DFT results

Crystal; Space group; System; Theory; Result
Mg3NiO4; Pm-3m; temperature: 300, mass of: Ni, mass: 24.3; Boltzmann equation in r2SCAN+U, with Ni's mass set to 24.3; "mean width of the phonons, as a share of their frequency, at 300 K by the Boltzmann equation in r2SCAN+U, with one element's mass changed 0.64 %; share of the lattice thermal conductivity that is tunnelling between modes at 300 K by the Boltzmann equation in r2SCAN+U, with one element's mass changed 1.75 %; share of the heat-carrying phonons' scattering that is by four-phonon collisions at 300 K by the Boltzmann equation in r2SCAN+U, with one element's mass changed 8.7 %; free path beyond which half of the heat is carried at 300 K by the Boltzmann equation in r2SCAN+U, with one element's mass changed 70.6 nm"
Sm2NiPtO6; P21/c, #14; temperature: 300, grain: 50, mass of: Sm, mass: 40.1; Boltzmann equation in r2SCAN+U, with Sm's mass set to 40.1; "mean width of the phonons, as a share of their frequency, at 300 K by the Boltzmann equation in r2SCAN+U, with one element's mass changed 1.68 %; share of the lattice thermal conductivity that is tunnelling between modes at 300 K by the Boltzmann equation in r2SCAN+U, with one element's mass changed 7.48 %; share of the heat-carrying phonons' scattering that is by four-phonon collisions at 300 K by the Boltzmann equation in r2SCAN+U, with one element's mass changed 6.6 %; free path beyond which half of the heat is carried at 300 K by the Boltzmann equation in r2SCAN+U, with one element's mass changed 24.8 nm"
MgNi2F6; P-31m; temperature: 300, mass of: Mg, mass: 87.6; Boltzmann equation in r2SCAN+U, with Mg's mass set to 87.6; "mean width of the phonons, as a share of their frequency, at 300 K by the Boltzmann equation in r2SCAN+U, with one element's mass changed 1.49 %; share of the lattice thermal conductivity that is tunnelling between modes at 300 K by the Boltzmann equation in r2SCAN+U, with one element's mass changed 3.04 %; share of the heat-carrying phonons' scattering that is by four-phonon collisions at 300 K by the Boltzmann equation in r2SCAN+U, with one element's mass changed 4.6 %; free path beyond which half of the heat is carried at 300 K by the Boltzmann equation in r2SCAN+U, with one element's mass changed 32.9 nm"
chromium antimonate; I41md, #109; temperature: 300, mass of: Sb, mass: 52.0; Boltzmann equation in r2SCAN+U, with Sb's mass set to 52; "mean width of the phonons, as a share of their frequency, at 300 K by the Boltzmann equation in r2SCAN+U, with one element's mass changed 0.53 %; share of the lattice thermal conductivity that is tunnelling between modes at 300 K by the Boltzmann equation in r2SCAN+U, with one element's mass changed 2.05 %; share of the heat-carrying phonons' scattering that is by four-phonon collisions at 300 K by the Boltzmann equation in r2SCAN+U, with one element's mass changed 3.0 %; free path beyond which half of the heat is carried at 300 K by the Boltzmann equation in r2SCAN+U, with one element's mass changed 87.3 nm"
NiGaW2O8; Pc; temperature: 300, mass of: W, mass: 96.0; Boltzmann equation in r2SCAN+U, with W's mass set to 96; "mean width of the phonons, as a share of their frequency, at 300 K by the Boltzmann equation in r2SCAN+U, with one element's mass changed 1.87 %; share of the lattice thermal conductivity that is tunnelling between modes at 300 K by the Boltzmann equation in r2SCAN+U, with one element's mass changed 9.05 %; share of the heat-carrying phonons' scattering that is by four-phonon collisions at 300 K by the Boltzmann equation in r2SCAN+U, with one element's mass changed 4.7 %; free path beyond which half of the heat is carried at 300 K by the Boltzmann equation in r2SCAN+U, with one element's mass changed 36.3 nm"
antipovite (Cu5O2(PO4)2); -; temperature: 300, mass of: P, mass: 74.9; Boltzmann equation in r2SCAN+U, with P's mass set to 74.9; "mean width of the phonons, as a share of their frequency, at 300 K by the Boltzmann equation in r2SCAN+U, with one element's mass changed 5.86 %; share of the lattice thermal conductivity that is tunnelling between modes at 300 K by the Boltzmann equation in r2SCAN+U, with one element's mass changed 32.01 %; share of the heat-carrying phonons' scattering that is by four-phonon collisions at 300 K by the Boltzmann equation in r2SCAN+U, with one element's mass changed 26.4 %; free path beyond which half of the heat is carried at 300 K by the Boltzmann equation in r2SCAN+U, with one element's mass changed 2.7 nm"
NdCu3Fe4O12; Im-3; temperature: 300, grain: 20, mass of: Nd, mass: 87.6; Boltzmann equation in r2SCAN+U, with Nd's mass set to 87.6; "mean width of the phonons, as a share of their frequency, at 300 K by the Boltzmann equation in r2SCAN+U, with one element's mass changed 1.40 %; share of the heat-carrying phonons' scattering that is by four-phonon collisions at 300 K by the Boltzmann equation in r2SCAN+U, with one element's mass changed 4.4 %"
CrTiSbO6; P42nm; temperature: 300, mass of: Sb, mass: 50.0; Boltzmann equation in r2SCAN+U, with Sb's mass set to 50; "mean width of the phonons, as a share of their frequency, at 300 K by the Boltzmann equation in r2SCAN+U, with one element's mass changed 0.95 %; share of the lattice thermal conductivity that is tunnelling between modes at 300 K by the Boltzmann equation in r2SCAN+U, with one element's mass changed 2.33 %; share of the heat-carrying phonons' scattering that is by four-phonon collisions at 300 K by the Boltzmann equation in r2SCAN+U, with one element's mass changed 3.4 %; free path beyond which half of the heat is carried at 300 K by the Boltzmann equation in r2SCAN+U, with one element's mass changed 62.0 nm"
Ni2Mn3O8; C2/m; temperature: 300, mass of: Mn, mass: 72.6; Boltzmann equation in r2SCAN+U, with Mn's mass set to 72.6; "mean width of the phonons, as a share of their frequency, at 300 K by the Boltzmann equation in r2SCAN+U, with one element's mass changed 0.85 %; share of the lattice thermal conductivity that is tunnelling between modes at 300 K by the Boltzmann equation in r2SCAN+U, with one element's mass changed 0.96 %; share of the heat-carrying phonons' scattering that is by four-phonon collisions at 300 K by the Boltzmann equation in r2SCAN+U, with one element's mass changed 2.9 %; free path beyond which half of the heat is carried at 300 K by the Boltzmann equation in r2SCAN+U, with one element's mass changed 123.4 nm"
Rb2NaCuF6; Fm-3m; temperature: 300, mass of: Rb, mass: 39.1; Boltzmann equation in r2SCAN+U, with Rb's mass set to 39.1; "mean width of the phonons, as a share of their frequency, at 300 K by the Boltzmann equation in r2SCAN+U, with one element's mass changed 4.05 %; share of the lattice thermal conductivity that is tunnelling between modes at 300 K by the Boltzmann equation in r2SCAN+U, with one element's mass changed 8.73 %; share of the heat-carrying phonons' scattering that is by four-phonon collisions at 300 K by the Boltzmann equation in r2SCAN+U, with one element's mass changed 14.4 %; free path beyond which half of the heat is carried at 300 K by the Boltzmann equation in r2SCAN+U, with one element's mass changed 17.2 nm"
TiV2O4; Fd-3m, #227; temperature: 300, mass of: Ti, mass: 178.5; Boltzmann equation in r2SCAN+U, with Ti's mass set to 178.5; "mean width of the phonons, as a share of their frequency, at 300 K by the Boltzmann equation in r2SCAN+U, with one element's mass changed 0.81 %; share of the lattice thermal conductivity that is tunnelling between modes at 300 K by the Boltzmann equation in r2SCAN+U, with one element's mass changed 1.50 %; share of the heat-carrying phonons' scattering that is by four-phonon collisions at 300 K by the Boltzmann equation in r2SCAN+U, with one element's mass changed 5.2 %; free path beyond which half of the heat is carried at 300 K by the Boltzmann equation in r2SCAN+U, with one element's mass changed 158.9 nm"
LiNiMnO4; Imma, #74; temperature: 300, grain: 20, mass of: Mn, mass: 120.0; Boltzmann equation in r2SCAN+U, with Mn's mass set to 120; "mean width of the phonons, as a share of their frequency, at 300 K by the Boltzmann equation in r2SCAN+U, with one element's mass changed 0.91 %; share of the lattice thermal conductivity that is tunnelling between modes at 300 K by the Boltzmann equation in r2SCAN+U, with one element's mass changed 1.54 %; share of the heat-carrying phonons' scattering that is by four-phonon collisions at 300 K by the Boltzmann equation in r2SCAN+U, with one element's mass changed 2.1 %; free path beyond which half of the heat is carried at 300 K by the Boltzmann equation in r2SCAN+U, with one element's mass changed 72.1 nm"
ErCrTeO6; P-31c; temperature: 300, mass of: Er, mass: 141.0; Boltzmann equation in r2SCAN+U, with Er's mass set to 141; "mean width of the phonons, as a share of their frequency, at 300 K by the Boltzmann equation in r2SCAN+U, with one element's mass changed 0.77 %; share of the lattice thermal conductivity that is tunnelling between modes at 300 K by the Boltzmann equation in r2SCAN+U, with one element's mass changed 2.41 %; share of the heat-carrying phonons' scattering that is by four-phonon collisions at 300 K by the Boltzmann equation in r2SCAN+U, with one element's mass changed 3.7 %; free path beyond which half of the heat is carried at 300 K by the Boltzmann equation in r2SCAN+U, with one element's mass changed 63.2 nm"
Ra2CrNbO6; P63/mmc, #194; temperature: 300, mass of: Ra, mass: 137.3; Boltzmann equation in r2SCAN+U, with Ra's mass set to 137.3; "mean width of the phonons, as a share of their frequency, at 300 K by the Boltzmann equation in r2SCAN+U, with one element's mass changed 1.80 %; share of the lattice thermal conductivity that is tunnelling between modes at 300 K by the Boltzmann equation in r2SCAN+U, with one element's mass changed 10.93 %; share of the heat-carrying phonons' scattering that is by four-phonon collisions at 300 K by the Boltzmann equation in r2SCAN+U, with one element's mass changed 4.3 %; free path beyond which half of the heat is carried at 300 K by the Boltzmann equation in r2SCAN+U, with one element's mass changed 61.6 nm"
LiMnVO4; Cmcm, #63; temperature: 300, mass of: Li, mass: 63.5; Boltzmann equation in r2SCAN+U, with Li's mass set to 63.5; "mean width of the phonons, as a share of their frequency, at 300 K by the Boltzmann equation in r2SCAN+U, with one element's mass changed 4.04 %; share of the lattice thermal conductivity that is tunnelling between modes at 300 K by the Boltzmann equation in r2SCAN+U, with one element's mass changed 11.64 %; share of the heat-carrying phonons' scattering that is by four-phonon collisions at 300 K by the Boltzmann equation in r2SCAN+U, with one element's mass changed 11.6 %; free path beyond which half of the heat is carried at 300 K by the Boltzmann equation in r2SCAN+U, with one element's mass changed 20.8 nm"
tetragonal perovskite PbVO3; -; temperature: 300, mass of: Pb, mass: 50.9; Boltzmann equation in r2SCAN+U, with Pb's mass set to 50.9; "mean width of the phonons, as a share of their frequency, at 300 K by the Boltzmann equation in r2SCAN+U, with one element's mass changed 1.60 %; share of the lattice thermal conductivity that is tunnelling between modes at 300 K by the Boltzmann equation in r2SCAN+U, with one element's mass changed 2.00 %; share of the heat-carrying phonons' scattering that is by four-phonon collisions at 300 K by the Boltzmann equation in r2SCAN+U, with one element's mass changed 6.0 %; free path beyond which half of the heat is carried at 300 K by the Boltzmann equation in r2SCAN+U, with one element's mass changed 34.3 nm"
Sr4Mn3O10; Cmce, #64; temperature: 300, mass of: Sr, mass: 137.3; Boltzmann equation in r2SCAN+U, with Sr's mass set to 137.3; "mean width of the phonons, as a share of their frequency, at 300 K by the Boltzmann equation in r2SCAN+U, with one element's mass changed 3.56 %; share of the lattice thermal conductivity that is tunnelling between modes at 300 K by the Boltzmann equation in r2SCAN+U, with one element's mass changed 27.34 %; share of the heat-carrying phonons' scattering that is by four-phonon collisions at 300 K by the Boltzmann equation in r2SCAN+U, with one element's mass changed 14.2 %; free path beyond which half of the heat is carried at 300 K by the Boltzmann equation in r2SCAN+U, with one element's mass changed 4.7 nm"
monoclinic double perovskite Lu2NiMnO6; -; temperature: 300, mass of: O, mass: 4.0; Boltzmann equation in r2SCAN+U, with O's mass set to 4; "mean width of the phonons, as a share of their frequency, at 300 K by the Boltzmann equation in r2SCAN+U, with one element's mass changed 1.51 %; share of the lattice thermal conductivity that is tunnelling between modes at 300 K by the Boltzmann equation in r2SCAN+U, with one element's mass changed 2.12 %; share of the heat-carrying phonons' scattering that is by four-phonon collisions at 300 K by the Boltzmann equation in r2SCAN+U, with one element's mass changed 12.0 %; free path beyond which half of the heat is carried at 300 K by the Boltzmann equation in r2SCAN+U, with one element's mass changed 123.0 nm"